HSE06-D3(BJ)//r²SCAN+rVV10 predicts that the reaction C3H9OSi* + H* → C3H10OSi at a full inhibitor layer of (diethylamino)trimethylsilane (bound by SiMe3(NEt2) + H* → SiC3H9* + C4H11N; 2.8 per nm²) on amorphous SiO2 with 4.1 OH per nm² (1.45 nm² cell) (remark: r2SCAN+rVV10 missed its lab check on layers' densities and losses; one patch of a glass that a learned potential made; the slab has a lower form) has a heat of reaction at the DFT energy level (ΔE), to adsorbed products of 1.56 eV, an energy change of reaction, with the gaseous product released from the surface of 2.31 eV and a desorption energy of the gaseous by-product of 0.74 eV.
DFT (r2SCAN) predicts that the 13 O atoms (those within 4 Å of the defect) at an O vacancy (charge 0; the missing O was bonded to 1 In and 2 Ga; nearest metals Ga at 1.7 Å, In at 2.0 Å, Ga at 2.1 Å, Ga at 3.0 Å and Zn at 3.3 Å) in amorphous InGaZnO4 (cooled at 270 K/ps) (remark: not checked against measurements; a learned potential made the glass) has a mean initial-state ΔEB(O 1s) relative to the same atoms with no defect of -0.17 eV.